formula  symmetry  functional  remark  result
InAl3Sb3As  P1, no. 1  DFT-HSE06  -  hole mass (harmonic mean over directions) 0.195 m_e; energy of mixing from InAl3Sb4 and InAl3As4 in the Cm structure 18.70 meV/atom
CdCa4O5  C2/m, no. 12  DFT-PBEsol  doubtful  hole mass (harmonic mean over directions) 1.694 m_e
lithium orthoniobate  Pmn2_1, no. 31  DFT-PBEsol  doubtful  hole mass (harmonic mean over directions) 3.548 m_e
BaCuAs  P2_13, no. 198  DFT (LDA)  -  hole mass (harmonic mean over directions) 0.747 m_e
ZnSiSbAs  I2_12_12_1, no. 24  DFT (LDA)  -  hole mass (harmonic mean over directions) 0.093 m_e
ScGaAl2N4  Pm  LAK  -  hole mass (harmonic mean over directions) 2.804 m_e
Ag2CdSiSSe3  Cm, no. 8  DFT-r2SCAN  doubtful  hole mass (harmonic mean over directions) 0.746 m_e
Pb4Cd2S3Se3  C2/m  r2SCAN+rVV10+SOC  -  hole mass (harmonic mean over directions) 0.238 m_e
yttrium niobate  I4_1/amd, no. 141  DFT (LDA)  -  hole mass (harmonic mean over directions) 1.477 m_e
BaPbMgF6  Cmcm, no. 63  DFT-r2SCAN  -  hole mass (harmonic mean over directions) 2.006 m_e
CsAlTe2  C2/c  r2SCAN+SOC  -  hole mass (harmonic mean over directions) 1.059 m_e
MnGe4Se5  I4, no. 79  DFT-PBEsol  doubtful: the gap is so narrow that the bands may be inverted  hole mass (harmonic mean over directions) 0.114 m_e
BaAl2Ga2O7  P6_3/m, no. 176  DFT (LDA)  -  hole mass (harmonic mean over directions) 2.206 m_e
Cs4Sn3PbBr12  I4/m, no. 87  DFT-r2SCAN  -  hole mass (harmonic mean over directions) 0.126 m_e; energy of mixing from CsPbBr3 and CsSnBr3 in the P4/mbm structure 1.240 meV/atom
InGaAl4N2P4  Cm, no. 8  DFT-r2SCAN  -  hole mass (harmonic mean over directions) 0.535 m_e; shear modulus (Hill average) 59.29 GPa; Young's modulus (Hill average) 150.1 GPa; energy of mixing from InAl2NP2 and GaAl2NP2 in the Imm2 structure 0.783 meV/atom; Poisson's ratio (Hill average) 0.265; Vickers hardness (empirical estimate) 8.954 GPa
zirconium diselenide  R-3m, no. 166  rVV10  doubtful: the gap is so narrow that the bands may be inverted  hole mass (harmonic mean over directions) 0.254 m_e